First-principles data

Compound & Case & Functional & Remark & ε(+4/+2) relative to the valence band maximum of bixbyite In$_2$O$_3$ [eV] \\
\hline
O vacancy–N complex near the amorphous Al$_2$O$_3$/bixbyite In$_2$O$_3$(001) interface & located in bixbyite-type In$_2$O$_3$ at a distance of 4.7 Å from interface 1 & TASK & one site in one model; the defect moves or rebonds away from this site; includes a wider rearrangement of the stack; the same calculation in HSE06 missed its lab check & 0.47 \\